{"compound": "Ge(100)-(2×1) with coadsorbed OH and H (one pair per dimer, all OH along one edge of the dimer row)", "system": "band of the Si-O stretch of O bonded to Ge and Si (mixed with the Ge-O stretch of O bonded to Ge and Si; one mode per cell) at the reacting site after the step O-H* + SiMe3(NMe2) → O-SiMe3* + HNMe2, cell area 1.3 nm²", "method": "GGA-PBEsol", "remark": "the product may have lower forms", "average bond length for the stretching mode [angstrom]": 1.681}
{"compound": "alpha-cristobalite SiO2 (101) surface carrying 4.9 × 10¹⁴ single silanols/cm²", "system": "band of the O-H stretch of weakly hydrogen-bonded OH bonded to Si (one mode per cell) at the reacting site before the step O-H* + Ru(EtCp)(dmpd) → O-Ru(EtCp)* + Hdmpd (dmpd = 2,4-dimethylpentadienyl), cell area 1.6 nm²", "method": "r2SCAN+rVV10", "average bond length for the stretching mode [angstrom]": 0.968, "Cartesian interatomic force constant along the bond [eV/Å²]": 47.1, "H-bond length d(H···O) [angstrom]": 2.30}